Calculated properties

When Li2WF6 (P312) is calculated with MACE-MPA-0 (machine-learned potential) (remark: doubtful: it relaxed to a cell whose proportions differ from the given one's by over 8%), the incompressibility is 29 GPa.
We ran PET-OMAD-S (machine-learned potential) on Zr5TaGe4 (P4/m) and found that its incompressibility is 127 GPa.
When PtPdFe3 (I4mm) is calculated with MACE-MPA-0 (machine-learned potential), the incompressibility is 170 GPa.
We ran MACE-MPA-0 (machine-learned potential) on TiMnCo4 (F-43m) and found that its incompressibility is 163 GPa.
We ran PET-OMat-S (machine-learned potential) on HfMo2Sn (P2_1/m) and found that its incompressibility is 155 GPa.
We ran SevenNet-l3i5 (machine-learned potential) on FeIrSe3 (Cmc2_1) and found that its incompressibility is 127 GPa.
We ran MACE-MPA-0 (machine-learned potential) on Sc4RhCu3 (P4/mmm) and found that its incompressibility is 91 GPa.
When ordered Sn0.2Si0.8C (R3m) is calculated with DFT-PBEsol, the incompressibility is 198 GPa.
When Sr2Te3 (P-1) is calculated with HISS, the incompressibility is 32 GPa.
We ran DFT-PBEsol on In3GaAs3Sb (Amm2) (at the lattice parameters of In3GaP3Sb) and found that its incompressibility is 78 GPa.
We ran HISS on CaSiS3 (Pm-3m) and found that its incompressibility is 86 GPa.
We ran DFT-r2SCAN on SrVFeP2 (I-4m2) (remark: doubtful) and found that its incompressibility is 72 GPa.
We ran PET-OMAD-S (machine-learned potential) on Ta5Hf2 (I4/mmm) and found that its incompressibility is 134 GPa.
We ran rVV10 on PtTeSe (P-3m1) and found that its incompressibility is 55 GPa.
When Ba2NiO3F (P4/nmm) is calculated with DFT-HSE06, the incompressibility is 85 GPa.
When Pb2MgSbAs (Cmc2_1) is calculated with PET-OMat-S (machine-learned potential), the incompressibility is 31 GPa.
When Ca2CrAs3 (P-1) is calculated with MACE-MPA-0 (machine-learned potential), the incompressibility is 34 GPa.
When MnCr2Co5 (Cmmm) is calculated with DFT-PBEsol, the incompressibility is 296 GPa.
When SrMg2As2O8 (R-3) is calculated with SevenNet-0 (machine-learned potential), the incompressibility is 53 GPa.
We ran DFT-PBEsol on LaPdAs (P-6m2) and found that its incompressibility is 103 GPa.
When Ca2Mg2SiGe (Pmc2_1) is calculated with MACE-MPA-0 (machine-learned potential), the incompressibility is 51 GPa.
When MoMnIr6 (P-6m2) is calculated with MACE-MPA-0 (machine-learned potential) (remark: not the ground state), the incompressibility is 294 GPa.
We ran GFN1-xTB (tight binding) on In6NP4As (P3m1) and found that its incompressibility is 63 GPa.
We ran SOGGA11 on Pd3InSn2 (P-6m2) and found that its incompressibility is 102 GPa.